Computed values

| Formula | Case | Functional | Remark | Result |
|---|---|---|---|---|
| free-standing Hf0.5Zr0.5O2 slab (parent phase: monoclinic P21/c, orientation: (-101), cation layers: 8) | Hf and Zr in alternate planes, at -3% biaxial strain, bare | r2SCAN+rVV10 | the same calculation in HSE06 missed its lab check; the k-mesh can miss a band edge | IP (bulk VBM, average of both sides) 6.87 eV |
| freestanding (101)-oriented HfO2 thin film 8 cation layers thick, cut from the ferroelectric orthorhombic Pca2_1 phase | polar axis c, at -1.5% biaxial strain, with 1 × (OH⁻ added on the positive face and H⁺ added on the negative face) per 35 Å² cell | HSE06 on r2SCAN+rVV10 geometries | not checked against measurements; sensitive to the arrangement of H; the k-mesh can miss a band edge | surface ionization energy at the positive end of the polarization 6.92 eV; ionization energy of the negative polar surface 6.72 eV; χ (P⁺ surface) 1.61 eV; electron affinity χ of the negatively poled surface 1.41 eV; calculated VBM–CBM gap (counting any surface states) 5.3 eV |